crystal & symmetry & theory & formation energy from the elements [eV/atom] \\
\hline
Li$_{2}$PbVCl$_{6}$ & R3 & r2SCAN+U & -1.68 \\
Mn₃NiMgO₈ & R3̄m & r2SCAN+U & -1.94 \\
Sc$_{2}$Zr$_{3}$N$_{4}$ & P$\bar{3}$m1 & r2SCAN & -1.85 \\
Sc$_{4}$Rh$_{2}$In$_{5}$ & P2/m & r2SCAN & -0.68 \\
ZrCrGa$_{5}$ & P4/mmm & r2SCAN & -0.29 \\
Ca$_{3}$As$_{4}$ & Fdd2 & r2SCAN+rVV10 & -1.12 \\
Y2Ta4Al3C3 & C2/c & r2SCAN & -0.66 \\
RbPuSnCl$_{6}$ & P312 & r2SCAN+rVV10 & -1.99 \\
CsHgNpS$_{3}$ & Cmcm & r2SCAN+rVV10 & -1.38 \\
Ag3InTiSe4 & P-43m & r2SCAN+rVV10 & -0.49 \\
MnTeSe & P3m1 & r2SCAN+rVV10 & -0.54 \\
La6Bi2SbSe3 & C2/m & r2SCAN+rVV10 & -1.81 \\